Simulation summary

rhombohedral CuLiS in R-3m; DFT-HSE06; computed band gap: 2.46 eV; vs measured: CuLiS (phase not stated): optical gap 2.5 eV (assuming forbidden direct transition, sputtered film, optical transmission and reflection)
rhombohedral Ti3ZnBi2Sr2O12 in R3; DFT-r2SCAN; computed band gap: 3.30 eV
monoclinic AlBeMgAgTe4 in Pc; DFT-HSE06; computed band gap: 2.88 eV
ilmenite-type ZnGeO3 in R-3; DFT-HSE06; computed band gap: 4.45 eV
BiIn7Sb2Te6 in P1; DFT-HSE06; computed band gap: 0.94 eV
tetragonal OsB4 in I4_1/acd; DFT-HSE06; computed band gap: 2.38 eV
triclinic Ta2Bi4O11 in P-1; DFT-HSE06; computed band gap: 4.10 eV
InOBr in I4/m; DD-r²SCANH with spin-orbit coupling; computed band gap: 3.67 eV
rhombohedral Rb2Si2O5 in R-3; DFT-r2SCAN; computed band gap: 4.86 eV
YWN3 in R3c; DD-RSH-CAM with spin-orbit coupling; computed band gap: 2.26 eV
orthorhombic BiAgNa2 in Cmcm; DFT-HSE06; computed band gap: 0.82 eV
Li2Mg2S3 in R-3m; HSE06+D3; computed band gap: 4.60 eV
monoclinic AlCrB2O6 in C2/m; DFT-r2SCAN; computed band gap: 2.89 eV
hexagonal ZnKP in P6_3/mmc; DFT-HSE06; computed band gap: 1.76 eV
tetragonal Ni6FeMn in P4/mmm; DFT-r2SCAN; computed band gap: 0.00 eV
Be3I4Br2 in Pna21; HSE06+D3; computed band gap: 5.19 eV
monoclinic Hf8C3N2 in C2/m; DFT-r2SCAN; computed band gap: 0.00 eV
orthorhombic YTlO3 in Ibca; DFT-r2SCAN; computed band gap: 1.22 eV
SnTi2C MAX phase; DFT-PBEsol; computed band gap: 0.00 eV
monoclinic Bi4As4O11S in Pc; r²SCAN+D4; computed band gap: 2.71 eV
monoclinic CsLuSeO3Br2 in P2_1/c; DFT-HSE06; computed band gap: 5.60 eV
cubic AuTcSc2 in Fm-3m; DFT-r2SCAN; computed band gap: 0.00 eV
monoclinic V2HgO6 in C2/m; DD-RSH-CAM with spin-orbit coupling; computed band gap: 4.09 eV
monoclinic CsGeCl3 in P2_1/c; DFT-HSE06; computed band gap: 4.19 eV